Calculated properties

amorphous InGaZnO₄ cooled from the melt at 270 K/ps, hydroxyl's H at interstitial H (charge +1)
functional: r2SCAN
remark: such values missed their lab check, which had only other elements; a learned potential made the glass; some sites include a lasting rearrangement of the glass
unsigned quadrupolar coupling C_Q of the ²H nucleus, average of 32 sites: 0.246 MHz
magnitude of the ²H NQCC C_Q, lowest of 32 sites: 0.130 MHz
largest absolute ²H quadrupole coupling constant C_Q among 32 sites: 0.306 MHz
1σ variation over 32 sites in the unsigned ²H NMR quadrupolar coupling C_Q: 0.049 MHz
magnitude of the ²H NQCC C_Q, 6-site average for O–H groups bound through O to 2 In and 1 Zn: 0.253 MHz
magnitude of the ²H NQCC C_Q, 4-site average for O–H groups bound through O to 1 In and 1 Ga: 0.238 MHz